First-principles data

CdZn2SeTe2 [P3m1], +1.5% uniaxial strain along [11-20] | DFT (PBEsol) | volume per atom 28.0 Å³/atom
TiSi2O6 [C222], at 5 GPa | optB88-vdW (remark: doubtful) | conduction-band effective mass 2.82 m₀
Ti2Ag3 [I4/mmm], at 5 GPa | hybrid DFT (HSE06) | calculated E_gap 0.00 eV
Cd3Hg2S3Te2 [I-4m2, tetragonal] | Stillinger-Weber (force field) | minimum optical phonon frequency ω_min at the Γ point (imaginary modes negative) 41.46 cm⁻¹
In4Se5S3 [Cm, monoclinic], ordered, space group Cm, 40% unlike pairs | r2SCAN+D3(BJ) | configurational energy relative to the ordered Cm structure containing 44% unlike pairs -3.270 meV per atom
PdNi2AuIn2 [Cmmm, orthorhombic] | DFT (PBEsol) | E_form -0.11 eV per atom
Ti5Pt4NiGe5 [R3m, rhombohedral], pressurized to 6 GPa | DFT (r2SCAN) | unit-cell edge length a 4.118 Å | lattice constant c 50.49 Å | calculated density 9.687 g/cm^3 | mean nearest-neighbor separation 2.495 Å | d_min(Ni–first shell) 2.377 Å | largest Ni–ligand distance in the first coordination shell 2.489 Å
Al4N2PAs [R3m], +2.4% biaxial strain in the (11-20) plane | PET-OMat-S (machine-learned potential) | energy difference ΔE with respect to the unstrained lattice 12.38 meV per atom | average in-plane stress (tensile positive) 4.960 GPa
Ta3CoNi2Si3 [P3m1] | SevenNet-0 (machine-learned potential) | minimum optical phonon frequency ω_min at the Γ point (imaginary modes negative) 46.20 cm⁻¹
WPd12 [Im-3, cubic] | PET-OMat-S (machine-learned potential) | polycrystalline P-wave velocity 4.289 km s⁻¹ | v_t (polycrystal) 1.937 km s⁻¹ | θ_D from the mean sound velocity 258.6 K
LiAgCrO4 [I-4, tetragonal] | mBJ | conduction-band effective mass 2.75 m₀
MoReS2Te2 [Imm2, orthorhombic], biaxial ε_∥ = +0.8%, (001) plane | SevenNet-0 (machine-learned potential) | energy difference ΔE with respect to the unstrained lattice 0.380 meV per atom | average in-plane stress (tensile positive) 0.336 GPa
Mg3AuIn2 [P4/mmm, tetragonal] | DFT (r2SCAN) | E_form -0.30 eV per atom
MgHg4STe4 [I-4m2] | DFT (r2SCAN) (remark: doubtful: the gap is so narrow that the bands may be crossed or inverted) | calculated direct band gap 0.107 eV
Hf3Ta2WN6 [P3m1, trigonal], under uniaxial strain of +1.5% in the [11-20] direction | DFT (PBEsol) | volume per atom 10.8 Å³/atom
K4TaNb3N8 [P-4, tetragonal] | TASK | absorption edge at α = 10 μm⁻¹ 3.260 eV | 589 nm reflectivity 17.64 % | real refractive index (589 nm) 2.448 | optical extinction coefficient at a wavelength of 589 nm 0.000 | real refractive index (193 nm) 2.013 | optical extinction coefficient at a wavelength of 193 nm 0.799
NaAgH2S2 [Pm, monoclinic] | DFT (LDA) (remark: doubtful: it includes the strain energy of another functional's geometry) | E_form -0.44 eV per atom
UNi4Zn [F-43m] | DFT (PBEsol) | 589 nm reflectivity 61.39 % | real refractive index (589 nm) 3.802 | optical extinction coefficient at a wavelength of 589 nm 4.041 | real refractive index (193 nm) 1.321 | optical extinction coefficient at a wavelength of 193 nm 2.493
TlAgMnSnCl6 [R3, rhombohedral], in the unit cell of TlAgMnSnBr6 | DFT (PBEsol) | absorption edge at α = 10 μm⁻¹ 2.865 eV | 589 nm reflectivity 16.08 % | real refractive index (589 nm) 2.339 | optical extinction coefficient at a wavelength of 589 nm 0.000 | real refractive index (193 nm) 1.801 | optical extinction coefficient at a wavelength of 193 nm 1.250
Al3BAs3Sb [Amm2, orthorhombic] | MACE-MPA-0 (machine-learned potential) | compression modulus 77 GPa
VSn2PtS8 [P-3m1], spins alternating (0001) planes | r2SCAN+rVV10 | calculated density 4.939 g/cm^3 | mean nearest-neighbor separation 2.476 Å
PSeF3 [Pmn21, orthorhombic], pressurized to 8 GPa | r2SCAN+D3(BJ) | conduction-band effective mass 0.66 m₀
LaRhNiSnSb [P4/nmm, tetragonal], biaxial ε_∥ = -1%, (100) plane | BEEF-vdW | near-Fermi-level density of states (DOS, window half-width ≈ 0.2 eV) 0.716 states/eV per atom | energy difference ΔE with respect to the unstrained lattice 2.398 meV per atom | average in-plane stress (tensile positive) -1.804 GPa
Li2HgSiSSe3 [Cm] | GW (G₀W₀@PBEsol) | calculated E_gap 2.36 eV
Al2SeSCl2 [Pm], -2.4% uniaxial strain along [010] | QSGW | absorption edge at α = 10 μm⁻¹ 6.857 eV | 589 nm reflectivity 9.545 % | real refractive index (589 nm) 1.894 | optical extinction coefficient at a wavelength of 589 nm 0.000 | real refractive index (193 nm) 2.418 | optical extinction coefficient at a wavelength of 193 nm 0.015
V3S2Te4 [P3m1], spins ferromagnetic | r2SCAN+rVV10 | net magnetic moment μ 0.36 μB per atom
SiSn [Cm, monoclinic], biaxial ε_∥ = -0.5%, (001) plane | DFT (r2SCAN) | largest Sn–ligand distance in the first coordination shell 2.818 Å | lattice strain Δd/d_0 of the (001) planes 0.297 %
krypton [Fm-3m, cubic], biaxial ε_∥ = +3%, (111) plane | HSE06+D3 | calculated E_gap 8.60 eV; vs measured: unstrained Kr (solid, Fm-3m): band gap 11.6 eV (single crystal)
NiAl2B2 [P4/mbm, tetragonal] | DFT (r2SCAN) | calculated density 4.627 g/cm^3 | mean nearest-neighbor separation 2.041 Å | unit-cell edge length a 5.412 Å | lattice constant c 3.290 Å | mean distance between the nickel site and the 4 closest atoms 2.178 Å
Ge2Ga2Te5 [P-3m1] | TM | near-Fermi-level density of states (DOS, window half-width ≈ 0.2 eV) 0.347 states/eV per atom
BI3 [P63/m] | HSE06+D3 | calculated E_gap 3.74 eV
Ag3CuIn2 [Amm2, orthorhombic] | OFR2 (remark: doubtful: it includes the strain energy of another functional's geometry) | E_form -0.01 eV per atom